Computed values

Task: estimate the DFT-r2SCAN result for niobium incorporated on the hafnium sublattice paired with indium incorporated on the hafnium sublattice in m-HfO2 (spin state with total moment 1 μB for defect charge -1 and 2 μB for defect charge -2, metastable form of the defect at charge -1) (remark: the pair isn't bound at some charges; such barriers missed their lab check, and real ones can be far lower).
Answer: electron capture barrier E_b (classical, CCD, initial charge state q = -1) 0.01 eV and Marcus barrier for conduction-band electron capture by the -1 charge state 0.01 eV

Q: What does DFT-HSE06 give for an added N atom (bonded to 1 O at 1.51 Å, 1 Ga at 1.93 Å, 1 Zn at 2.14 Å and 1 Hf at 2.34 Å; 0.2 Å into the amorphous HfO2 from the interface) at an O vacancy with added N (charge +1; 0.2 Å into the amorphous HfO2 from the interface) in a stack of amorphous HfO2 on an amorphous InGaZn4O7 substrate (remark: one small model of the interface)?
A: The IAO-derived net atomic charge q(N) in the ground state is -0.73 e.

Q: What does r2SCAN+rVV10 give for the band of the Ge-H stretch of GeH3 bonded to Si (the lower in wavenumber of 2 such; one mode per cell) at the reacting site after the step GeH4(g) → GeH3* + H* (at the two atoms of one dimer (bare Si and bare Sn)) on adsorbate-free Si(001)-(2x1) (slab model with a cell area of 2.4 nm²) (remark: the product may have lower forms)?
A: The d_avg of the bonds involved in the stretching mode is 1.531 Å and the bond-parallel Cartesian force constant k_∥ between the two bonded atoms is 15.4 eV/Å².

Q: What does LAK on r2SCAN geometries give for an In atom (bonded to 6 O; to 5 O without the defect; 3.57 Å from the defect) at an O vacancy (charge 0; the missing O was bonded to 3 In; nearest metals In at 2.1 Å, In at 2.2 Å, In at 2.8 Å, In at 3.6 Å and In at 3.6 Å) in a-InGaZnO (In:Ga:Zn = 10:1:1) (remark: such values missed their lab check, which had only other elements; a learned potential made the glass; it may ionize in a larger cell; includes a lasting rearrangement of the glass)?
A: The QCC C_Q for In-115 is 218 MHz.

Q: What does DFT-HSE06 give for Mo on Ga's site in GaAlSb2 [P-4m2] (an ordered alloy) (remark: spin-orbit coupling matters here, and is left out; less sure for a partly filled d or f shell)?
A: The (+1/0) level relative to the valence band maximum is 0.47 eV, the (+1/0) level's depth below the conduction band minimum is 0.62 eV, the (0/−1) level relative to the valence band maximum is 0.85 eV and the (0/−1) level's depth below the conduction band minimum is 0.24 eV.

Q: What does RPBE on r2SCAN geometries give for an extra Mg atom in amorphous NbN (relaxed from the largest voids, mean over sites) (remark: the same calculation in r2SCAN missed its lab check; a learned potential made the glass; the glass settled further at some sites; single hops understate the barrier to diffusion)?
A: The lowest single-hop migration barrier is 1.37 eV.

Q: What does r2SCAN-D4/SMD//B3LYP-D4 with no outer waters give for the reaction [Fe(H2O)6]²⁺(aq) + I⁻(aq) ⇌ [FeI(H2O)5]⁺(aq) + H2O (remark: the same calculation in ωB97M-V/SMD missed its lab check; the method's mean absolute error on like measurements is 10.1 log units)?
A: The binding constant expressed as log10 K at 25 °C is 3.3.

Q: What does PBEsol on r2SCAN geometries give for K migration by the vacancy mechanism in Ti2CN [I41/amd] (an ordered alloy, on Ti's site, paired with a vacancy of Ti) (remark: not checked against measurements; the host rearranges differently round the pair and the lone vacancy)?
A: The binding energy of the solute–vacancy pair (positive values mean binding) is 1.18 eV.

Q: What does r2SCAN on HSE06 geometries give for a gallium monovacancy paired with boron incorporated on the gallium sublattice in AsGa (charge 0, spin 3/2, about Cs symmetry, nucleus: Ga with 4 As at 2.44 to 2.49 Å, 2.49 Å from the atom with the most spin, mean of 2 alike) (remark: the ground state is unsure)?
A: The spin-up minus spin-down electron count in the atom's Voronoi cell is 0.013 electrons.

Q: What does ωB97M-V//r2SCAN+rVV10 give for the etch reaction CuBr(s) + 2 PMe3(g) → CuBr(PMe3)2(g) of solid CuBr [F-43m] (remark: only r2SCAN+rVV10 has a lab check's verdict)?
A: The overall reaction energy, normalised to the number of atoms removed is -0.65 eV.

Task: estimate the HSE06 ΔSCF on r2SCAN geometries result for a Ga atom (neighbours O at 1.79, 1.87, 1.99 and 2.24 Å; H at 1.63 Å; nearest metal Ga at 2.80 Å; 1.63 Å from the defect) at an O vacancy holding one H (charge +1; as H on metal; the missing O was bonded to 3 Ga; nearest metals Ga at 1.7 Å, Ga at 1.9 Å, Ga at 2.2 Å, In at 3.2 Å and Ga at 3.7 Å) in amorphous InGaO_x (In/Ga = 1/2) (remark: not checked against measurements; a learned potential made the glass; includes a lasting rearrangement of the glass; without the cell's charged background, about 0.2 eV higher per unit of positive charge).
Answer: gallium 2p core-level binding energy minus its mean value in the film without defects 0.13 eV

Task: estimate the rev-vdW-DF2//r2SCAN+rVV10 result for the etch step (*N)(*O)2Si(OH) + H2O(g) → (*N)(*O)Si(OH)2 + *OH (H2O breaking the Si-O back bond) on amorphous Si2N2O surface with 1.7 NH2/nm², 3.4 OH/nm² and 3.4 NH/nm² (Si center with bond distances of 1.62, 1.63 and 1.63 Å to O and 1.71 Å to N before reaction, 1.63 Å bond cleaved, 1.18 nm² simulation cell) (remark: not checked against measurements; its edge-sharing tetrahedra may be unusually reactive; one patch of a glass that a learned potential made; one site of one small amorphous model; the surface is metastable, as it has a lower form).
Answer: reaction energy from separated reactants to product 0.36 eV